ωB97M-V//ωB97X-D3(BJ) gives the gas-phase reaction W(CO)2(NO)⁻ → W(CO)(NO)⁻ + CO (remark: not checked against measurements; a ground state's spin is unsure; spin-contaminated) a ΔE of dissociation at 0 K of 1.87 eV. ωB97M-V//ωB97X-D3(BJ) predicts that TaCl3(NH2)⁻(g) → TaCl2(NH2)(g) + Cl⁻(g) (remark: not checked against measurements; spin-contaminated; a ground state's spin is unsure) has a ΔE of dissociation at 0 K of 2.26 eV. ωB97M-V//ωB97X-D3(BJ) gives the gas-phase dissociation n-C3F7OCF=CF2⁺ → CF3CFCF2OCFCF2 + F⁺ (parent molecule: perfluoro(propyl vinyl ether)) (remark: not checked against measurements) a ΔE of dissociation at 0 K of 13.05 eV. ωB97M-V//ωB97X-D3(BJ) predicts that the gas-phase formation of CF3⁺ from Te(CF3)⁺ by elimination of atomic Te (remark: not checked against measurements) has a ΔE of dissociation at 0 K of 1.85 eV. ωB97M-V//ωB97X-D3(BJ) gives the Sn(NH2)3⁺ + H dissociation pathway of isolated SnH(NH2)3⁺ (remark: not checked against measurements; a structure keeps a stray imaginary mode) a ΔE of dissociation at 0 K of 1.10 eV. ωB97M-V//ωB97X-D3(BJ) predicts that the dissociation of gaseous SiF2(NiPr2)⁻ into SiF2 and NiPr2⁻ (remark: not checked against measurements) has a ΔE of dissociation at 0 K of 2.95 eV. ωB97M-V//ωB97X-D3(BJ) predicts that loss of H⁺ from gas-phase GeH3(SH)⁺ leaving neutral GeH2(SH) (remark: not checked against measurements) has a ΔE of dissociation at 0 K of 7.45 eV. ωB97M-V//ωB97X-D3(BJ) predicts that removal of one neutral oxygen atom from gaseous MoO2(NH2)2⁻ to leave MoO(NH2)2⁻ (remark: not checked against measurements) has a ΔE of dissociation at 0 K of 6.72 eV. ωB97M-V//ωB97X-D3(BJ) gives the gas-phase dissociation nPrSH⁻ (in loosely held pieces) → CH2CH2SH + CH3⁻ (parent molecule: 1-propanethiol) (remark: not checked against measurements; the ion is at best metastable) a ΔE of dissociation at 0 K of 3.05 eV. ωB97M-V//ωB97X-D3(BJ) gives the gas-phase dissociation TaCl3(OMe)⁺ → TaCl3 + OCH3⁺ (rearranged) (remark: not checked against measurements; a ground state's spin is unsure; spin-contaminated) a ΔE of dissociation at 0 K of 5.07 eV. ωB97M-V//ωB97X-D3(BJ) predicts that loss of O⁺ from gas-phase TaOF2⁺ leaving neutral TaF2 (remark: not checked against measurements; a ground state's spin is unsure) has a ΔE of dissociation at 0 K of 12.72 eV. ωB97M-V//ωB97X-D3(BJ) predicts that the gas-phase dissociation Ru(CO)2(PMe3)⁺ → Ru(CO)(PMe3) + CO⁺ (remark: not checked against measurements; a ground state's spin is unsure) has a ΔE of dissociation at 0 K of 9.92 eV. ωB97M-V//ωB97X-D3(BJ) gives the gas-phase dissociation Hf(MeCp)Me(OMe)⁻ → Hf(MeCp)(OMe) + CH3⁻ (remark: not checked against measurements; spin-contaminated; more diffuse functions might bind the anion more) a ΔE of dissociation at 0 K of 3.11 eV. ωB97M-V//ωB97X-D3(BJ) gives the gas-phase dissociation Ru(CO)(PMe3)⁻ → Ru(PMe3)⁻ + CO (remark: not checked against measurements; far from the other functionals; spin-contaminated) a ΔE of dissociation at 0 K of 2.05 eV. ωB97M-V//ωB97X-D3(BJ) gives the gas-phase dissociation Cu(OtBu)⁺ → Cu + OtBu⁺ (rearranged) (remark: not checked against measurements) a ΔE of dissociation at 0 K of 0.44 eV. ωB97M-V//ωB97X-D3(BJ) predicts that loss of O⁺ from gas-phase WO2H2⁺ leaving neutral W(O)H2 (remark: not checked against measurements) has a ΔE of dissociation at 0 K of 9.37 eV. ωB97M-V//ωB97X-D3(BJ) predicts that Se-atom loss from Se(SiH3)⁻ to give SiH3⁻ in the gas phase (remark: not checked against measurements) has a ΔE of dissociation at 0 K of 4.34 eV. ωB97M-V//ωB97X-D3(BJ) predicts that the gas-phase dissociation CF3COMe⁺ → CF3C(O)CH2 + H⁺ (parent molecule: 1,1,1-trifluoroacetone) (remark: not checked against measurements) has a ΔE of dissociation at 0 K of 7.07 eV. ωB97M-V//ωB97X-D3(BJ) gives the gas-phase dissociation ZnH(OSiMe3)⁺ → Zn(OSiMe3)⁺ (rearranged) + H (remark: not checked against measurements) a ΔE of dissociation at 0 K of 0.68 eV. ωB97M-V//ωB97X-D3(BJ) predicts that the GeH2Br⁺ + H dissociation pathway of isolated GeH3Br⁺ (remark: not checked against measurements) has a ΔE of dissociation at 0 K of 1.14 eV. ωB97M-V//ωB97X-D3(BJ) gives the gas-phase dissociation Rh(hfac)(C2H4)⁺ → Rh(hfac)⁺ + C2H4 (hfac: hexafluoroacetylacetonato) (remark: not checked against measurements) a ΔE of dissociation at 0 K of 1.92 eV. ωB97M-V//ωB97X-D3(BJ) gives the gas-phase dissociation AuMe(PH3)⁺ → AuMe⁺ + PH3 (remark: not checked against measurements) a ΔE of dissociation at 0 K of 2.31 eV. ωB97M-V//ωB97X-D3(BJ) predicts that the gas-phase fragmentation reaction [BF(OH)]⁺ → [OH]⁺ + BF (remark: not checked against measurements) has a ΔE of dissociation at 0 K of 9.40 eV. ωB97M-V//ωB97X-D3(BJ) gives TiF2Cl2⁻(g) → TiF2Cl(g) + Cl⁻(g) (remark: not checked against measurements) a ΔE of dissociation at 0 K of 2.85 eV. ωB97M-V//ωB97X-D3(BJ) predicts that FeOBr2⁻(g) → FeBr2(g) + O⁻(g) (remark: not checked against measurements; unsure, as CCSD(T) disagrees) has a ΔE of dissociation at 0 K of 4.73 eV. ωB97M-V//ωB97X-D3(BJ) gives the gas-phase dissociation Ru(OMe)2⁺ → Ru(OMe)⁺ + OCH3 (remark: not checked against measurements; a ground state's spin is unsure) a ΔE of dissociation at 0 K of 2.91 eV. ωB97M-V//ωB97X-D3(BJ) gives the gas-phase dissociation SO(OH)2⁺ → S(OH)2 + O⁺ (parent molecule: sulfurous acid) (remark: not checked against measurements) a ΔE of dissociation at 0 K of 8.38 eV. ωB97M-V//ωB97X-D3(BJ) predicts that removal of one neutral fluorine atom from gaseous IrF3(NH2)⁻ to leave IrF2(NH2)⁻ (remark: not checked against measurements) has a ΔE of dissociation at 0 K of 4.91 eV. ωB97M-V//ωB97X-D3(BJ) gives the gas-phase dissociation Ru(iPrCp)2⁺ → Ru(iPrCp)⁺ + iPrCp (remark: not checked against measurements) a ΔE of dissociation at 0 K of 4.59 eV. ωB97M-V//ωB97X-D3(BJ) predicts that the gas-phase dissociation AlH(OMe)⁺ → Al(OMe)⁺ + H (remark: not checked against measurements) has a ΔE of dissociation at 0 K of 3.42 eV. ωB97M-V//ωB97X-D3(BJ) predicts that the gas-phase dissociation Zr(SiH3)(OMe)3⁺ → Zr(SiH3)(OMe)2⁺ + OCH3 (remark: not checked against measurements) has a ΔE of dissociation at 0 K of 3.46 eV. ωB97M-V//ωB97X-D3(BJ) gives the gas-phase dissociation SnMe2(CF3)⁺ → SnMe2⁺ + CF3 (remark: not checked against measurements) a ΔE of dissociation at 0 K of 2.29 eV.